Calculated properties

With HISS, we obtain for tetragonal GaZnAu4Ce (I-4m2) a net spin moment of 0.15 Bohr magnetons per atom. With HSE, we obtain for hexagonal Mn2Ge (10-10) (P63/mmc) (3.6 Å thick layer) a net spin moment of 2.73 Bohr magnetons per atom. With DFT-LDA, we obtain for cubic GaCoMnNb (110) (F-43m) (10.4 Å thick layer) a net spin moment of 0.34 Bohr magnetons per atom. Calculations on a (001) thin film of VHfO4 (film thickness ca. 10 Å, Miller indices {110} in the underlying tetragonal lattice, S substitution at the outermost O positions) with mBEEF (remark: doubtful: the k-mesh, or the interpolation on it, may be too coarse) yield a net spin moment of 0.20 Bohr magnetons per atom. Calculations on orthorhombic WMoU2B8 (Amm2) with r²SCAN (remark: doubtful) yield a net spin moment of 0.31 Bohr magnetons per atom. Calculations on the (010) surface of La2NiPtO6 (P21/c) (11.3 Å film) with GGA-PBEsol yield a net spin moment of 0.10 Bohr magnetons per atom. Calculations on tetragonal Cu4Ni4Rh (001) (I4/mmm) (5.3 Å thick layer) with r²SCAN yield a net spin moment of 0.44 Bohr magnetons per atom. Calculations on MnCdAl4O8 (F-43m) with LDA+U yield a net spin moment of 0.36 Bohr magnetons per atom. Calculations on orthorhombic NpNaCO5 (100) (Pmn21) (9.7 Å thick layer) with HISS yield a net spin moment of 0.25 Bohr magnetons per atom. Calculations on hexagonal NiPdCo4 (P-6m2) with WC yield a net spin moment of 1.28 Bohr magnetons per atom. Calculations on orthorhombic Sn2Cu2La3 (100) (Immm) (8.8 Å thick layer) with r2SCAN+D3(BJ)-ATM yield a net spin moment of 0.16 Bohr magnetons per atom. With r²SCAN, we obtain for orthorhombic VLaSrO4 (Cmcm) a net spin moment of 0.29 Bohr magnetons per atom. With r²SCAN, we obtain for the (101) surface of Fe2CoB2 (P4/mbm) (3.8 Å film) a net spin moment of 1.38 Bohr magnetons per atom. Calculations on orthorhombic Ga6NiCo5 (010) (Cmmm) (18.1 Å thick layer) with HSE yield a net spin moment of 0.57 Bohr magnetons per atom. Calculations on FePtNi3 (Cm) with rMS-RPBEl yield a net spin moment of 1.05 Bohr magnetons per atom. With HSE, we obtain for a (001) thin film of Pd4PtRh (~13 Å thick, indexed on the ordered crystal's axes, outermost Pd replaced by Ag) a net spin moment of 0.58 Bohr magnetons per atom.